Calculated properties

tetragonal In3 Ni1 [P4₂/mnm], face: (1 0 1) by RPBE (remark: on (101)) => PZC (RPBE) -0.75 V, double-layer capacitance (RPBE) 18.1 μF/cm²
PbBi15Mg8Te32 [Cm] by RPBE (remark: on (001)) => PZC (RPBE) 0.37 V, double-layer capacitance (RPBE) 11.4 μF/cm²
tetragonal Ge4 K1 Ni9 [I4/mcm] by RPBE (remark: on (110)) => PZC (RPBE) -1.23 V, double-layer capacitance (RPBE) 14.3 μF/cm²